Simulation summary

Formula, Symmetry, System, Method, Volume [Å³ per atom]
NbMoPt6, P-6m2, +1% [0001] uniaxial strain, PET-OMat-S (machine-learned potential), 15.8